DFT results

| Formula | Case | Functional | Remark | out-of-plane IR intensity per cell [km/mol] |
|---|---|---|---|---|
| a-SiO2 (4.1 OH/nm²) | band of the Hf-N stretch of N bonded to two C and Hf (mixed with the rock of CH3 bonded to C; the higher in wavenumber of 2 such; one mode per cell) at the reacting site before the step O-H* + O-Hf(NEtMe)3* → (O)2Hf(NEtMe)2* + HNEtMe (earlier: Hf(NEtMe)4 binds at O-H and loses NEtMe as HNEtMe), slab model with a cell area of 1.5 nm² | rev-vdW-DF2 | not checked against measurements; one small patch, and a learned potential made the glass | 12 |